crystal & space group & system & functional & E_f [eV] \\
\hline
LiLuNiSn & F-43m & V_Li^{0}, 32 atoms per supercell, pure elements as reference & r2SCAN+rVV10 & 0.2 \\